{"formula": "TiAgCu₂", "sg": "I4/mmm", "case": "on the lattice of TiRhCu2", "xc": "HSE06", "density of states within about 0.2 eV of the Fermi energy [states/eV per atom]": 0.319, "mean Fermi velocity ⟨v_F⟩ [10⁵ m/s]": 5.102}
{"formula": "Sc₃BiSe₄Te₂", "sg": "Cm", "xc": "optB88-vdW", "remark": "doubtful: it includes the strain energy of another functional's geometry", "E_form [eV/atom]": -1.27}
{"formula": "Zr2PdBi3", "sg": "P-4m2", "xc": "MS-PBEl", "calculated energy band gap [eV]": 0.00}
{"formula": "TlCdInI3Br3", "sg": "P1", "xc": "r²SCAN+rVV10", "E_form [eV/atom]": -1.04}
{"formula": "CsN₂", "sg": "I4/mmm", "case": "on the lattice of CsO2", "xc": "WC", "bulk resistivity × MFP, basal plane [10⁻¹⁶ Ω m²]": 19.82, "out-of-plane (c-axis) ρλ product [10⁻¹⁶ Ω m²]": 11.31}
{"formula": "ordered SrSe₀.₂₅S₀.₅Te₀.₂₅", "sg": "Pmmm", "xc": "HSE06", "minimum optical phonon frequency ω_min at the Γ point (imaginary modes negative) [1/cm]": 54.43}
{"formula": "BaAgP", "sg": "P6̄m2", "case": "-3% uniaxial strain along [0001]", "xc": "HSE06", "lattice parameter a [Å]": 4.487, "unit cell dimension c [Å]": 4.414, "density ρ [g/cc]": 5.959, "mean NN distance [Å]": 2.861, "shortest P–neighbor distance in the first coordination shell [Å]": 2.591, "longest P–neighbour distance in the first coordination sphere [Å]": 2.591}
{"formula": "Sc₃Co₂Ga", "sg": "P4/mmm", "case": "-2.4% uniaxial strain along [001]", "xc": "HSE06", "density of states within about 0.2 eV of the Fermi energy [states/eV per atom]": 0.338, "spin polarization around the Fermi energy [%]": 30.34, "largest atomic spin magnetic moment [μB]": 1.666, "uniaxial stress (tension positive) [GPa]": -3.308}
{"formula": "Sc₆Al₂NO", "sg": "Fm3̄m", "xc": "HSEsol", "calculated energy band gap [eV]": 0.00}
{"formula": "TiCuCoAl", "sg": "F4̄3m", "xc": "PET-OMat-S (machine-learned potential)", "E_form [eV/atom]": -0.42}
{"formula": "TaTiW₈", "sg": "P1̄", "xc": "rev-vdW-DF2", "density of states within about 0.2 eV of the Fermi energy [states/eV per atom]": 0.466}
{"formula": "LaNiBi", "sg": "F4̄3m", "case": "+3.6% shear strain between [001] and [110]", "xc": "HSE06", "remark": "without LO-TO splitting", "top zone-centre optical mode [1/cm]": 141}
{"formula": "Ti₂RuMoN₄", "sg": "P6̄m2", "xc": "PET-OMAD-S (machine-learned potential)", "E_form [eV/atom]": -0.86}
{"formula": "ordered In₀.₂Ga₀.₂Al₀.₆N", "sg": "R3m", "xc": "HSE06", "calculated minimum direct energy gap [eV]": 2.251}
{"formula": "ordered Sn₀.₁Ge₀.₃Si₀.₆", "sg": "I4̄m2", "xc": "HSE06", "calculated energy band gap [eV]": 0.87}
{"formula": "Hg4SeTe3", "sg": "I-42m", "xc": "r2SCAN", "remark": "without LO-TO splitting", "top zone-centre optical mode [1/cm]": 153}